DFT results

At the r2SCAN level, Li5HCl4 (I4/mmm) shows an E_f of -1.72 eV/atom.

According to r2SCAN, orthorhombic Au2B2Sr (Fddd) has a density ρ of 9.680 g/cm3, an average nearest-neighbor distance of 2.377 Å, a unit-cell edge length a of 5.957 Å, a b of 10.46 Å, a c of 11.08 Å and an average distance from the Au site to its 4 nearest neighbors of 2.219 Å.

According to r2SCAN+D3(BJ), monoclinic C22H18B2 (P21/c) (at 4 GPa) has a hole effective mass (harmonic mean over directions) of 2.242 m₀.

According to r2SCAN, Nb7Ge (Pm-3) has a volume of 17.7 Å³/atom.

At the rVV10 level, tetragonal Cr2Rh5Ru5 (P4mm) (P4mm order with 62% unlike pairs) (remark: doubtful: it includes the strain energy of another functional's geometry) shows a total-energy difference E − E(ordered Pmmm) of -1.747 meV per atom.

According to HSE06, tetragonal As2La2O2TiZn (P-4m2) has a volume of 19.2 Å³/atom.

According to r2SCAN+rVV10, trigonal HgSSi (P3m1) has a shear modulus (VRH average) of 9.81 GPa, a VRH Young's modulus of 26.21 GPa, a C11 of 81.21 GPa, a C12 of 18.15 GPa and a C13 of 9.34 GPa.

At the HSEsol level, orthorhombic Se8VW3 (Pmm2) (-1.5% biaxial strain in the (010) plane) shows an average DOS within approximately ±0.4 eV of the Fermi level of 0.176 states/eV per atom.

According to LDA, Cs2AlH5 (P4/mmm) has a hole effective mass (harmonic mean over directions) of 0.874 m₀.

At the optB88-vdW level, trigonal zirconium ditelluride (P-3m1) shows a volume of 31.9 Å³/atom.

At the BEEF-vdW level, SrMoS3 (Pm-3m) (at 3 GPa) shows a volume of 21.2 Å³/atom.

At the PBEsol level, face-centered cubic titanium shows an average DOS within approximately ±0.2 eV of the Fermi level of 1.645 states/eV per atom, an average v_F of 3.571 10⁵ m/s, a shear modulus (VRH average) of 38.02 GPa, a VRH Young's modulus of 102.7 GPa, a C11 of 139.9 GPa and a C12 of 101.5 GPa. Experiment gives Ti (P63/mmc) a Young's modulus of 107 GPa (in tension). Experiment gives Ti (phase not stated) a shear modulus of 44 GPa (listed as C44 of isotropic polycrystal).

At the r2SCAN level, Ge7Si (P-4m2) (-2.4% biaxial strain in the (001) plane) shows an out-of-plane strain normal to (001) of 1.748 %.

At the PBEsol level, MgAu5Ag2 (I4/mmm) shows a volume of 16.8 Å³/atom.

At the r2SCAN level, tetragonal Ag5Sc4Zr (P4/mmm) shows a volume of 20.0 Å³/atom.

According to optPBE-vdW, Sc2AsSb (R-3m) has an average DOS within approximately ±0.4 eV of the Fermi level of 0.210 states/eV per atom.